First-principles data

According to HSE06 on r2SCAN geometries, an In atom (bonded to 6 O; 2.88 Å from the defect) at interstitial H (charge -1; as a hydroxyl; nearest metals Zn at 2.6 Å, Zn at 2.7 Å, Zn at 2.8 Å, In at 2.9 Å and In at 3.3 Å) in a-InGaZnO4 (cooling rate 270 K/ps) (remark: such values missed their lab check, which had only other elements; a learned potential made the glass; metals trap two of the electrons, and in HSE06 such forms are almost never as stable as charge +1; includes a lasting rearrangement of the glass) has an indium-115 quadrupolar coupling C_Q of 333 MHz.